Calculated properties

PBEsol on r2SCAN geometries run on monoclinic ZrO2(010) slab contacted on both sides by TiN(001), model's 36 N atoms bonded to six Ti in the electrode in a stack (remark: atoms' shifts narrowly missed their lab check; one small model of the interface; the stack has a lower, rebuilt form; the stack's own moments are left out) finished: mean initial-state N 1s binding-energy shift (relative to the mean line inside the electrode) = 0.06 eV, lowest initial-state N 1s binding-energy shift (relative to the mean line inside the electrode) = -0.03 eV, highest initial-state N 1s binding-energy shift (relative to the mean line inside the electrode) = 0.18 eV